r2SCAN + spin-orbit coupling gives TiTaMoCo (F-43m) a magnetic anisotropy constant K of 0.041 MJ/m³ and a magnetic anisotropy energy (MAE) of 0.015 meV per magnetic atom.
r2SCAN + spin-orbit coupling gives Mn<sub>2</sub>Cu<sub>4</sub>InSn (R-3m) a magnetic anisotropy constant K of 0.011 MJ/m³ and a magnetic anisotropy energy (MAE) of 0.0042 meV per magnetic atom.
r2SCAN + spin-orbit coupling predicts that MnAl<sub>3</sub> (I4/mmm) has a magnetic anisotropy constant K of -0.16 MJ/m³ and a magnetic anisotropy energy (MAE) of -0.059 meV per magnetic atom.
r2SCAN + spin-orbit coupling predicts that Mn<sub>4</sub>Ir<sub>2</sub>GaSi (P-4m2) has a magnetic anisotropy constant K of 3.06 MJ/m³ and a magnetic anisotropy energy (MAE) of 0.51 meV per magnetic atom.
r2SCAN + spin-orbit coupling gives NbFeRh<sub>2</sub> (P4/mmm) a magnetic anisotropy constant K of 0.36 MJ/m³, a magnetic anisotropy energy (MAE) of 0.13 meV per magnetic atom, a magnetic anisotropy field H<sub>K</sub> of 1.6 T, a hardness parameter κ of 1.22 and a theoretical limit of the magnetic energy product (BH)_max of 60 kJ/m³.
r2SCAN + spin-orbit coupling gives Y<sub>2</sub>CoCu (Amm2) a magnetic anisotropy constant K of 0.16 MJ/m³ and a magnetic anisotropy energy (MAE) of 0.085 meV per magnetic atom.
r2SCAN + spin-orbit coupling gives Ti<sub>2</sub>Co (Cmcm) a magnetic anisotropy constant K of 0.084 MJ/m³ and a magnetic anisotropy energy (MAE) of 0.023 meV per magnetic atom.
r2SCAN + spin-orbit coupling predicts that VMnSi<sub>4</sub> (C2/m) has a magnetic anisotropy constant K of 0.035 MJ/m³ and a magnetic anisotropy energy (MAE) of 0.016 meV per magnetic atom.
r2SCAN + spin-orbit coupling predicts that Sc2Mn3Si (P63/mmc) has a magnetic anisotropy constant K of 0.072 MJ/m³, a magnetic anisotropy energy (MAE) of 0.014 meV per magnetic atom, a magnetic anisotropy field H<sub>K</sub> of 0.53 T, a hardness parameter κ of 0.89 and a theoretical limit of the magnetic energy product (BH)_max of 23 kJ/m³.
r2SCAN + spin-orbit coupling gives CaCo2In3 (Cmcm) a magnetic anisotropy constant K of 0.59 MJ/m³, a magnetic anisotropy energy (MAE) of 0.22 meV per magnetic atom, a magnetic anisotropy field H<sub>K</sub> of 5.0 T, a hardness parameter κ of 2.88 and a theoretical limit of the magnetic energy product (BH)_max of 18 kJ/m³.
r2SCAN + spin-orbit coupling predicts that Fe<sub>4</sub>Rh<sub>5</sub>Au (P4/mmm) has a magnetic anisotropy constant K of 0.58 MJ/m³, a magnetic anisotropy energy (MAE) of 0.13 meV per magnetic atom, a magnetic anisotropy field H<sub>K</sub> of 0.94 T, a hardness parameter κ of 0.55 and a theoretical limit of the magnetic energy product (BH)_max of 475 kJ/m³.
r2SCAN + spin-orbit coupling predicts that Mn<sub>2</sub>CoAl (P4mm) has a magnetic anisotropy constant K of -0.11 MJ/m³ and a magnetic anisotropy energy (MAE) of -0.011 meV per magnetic atom.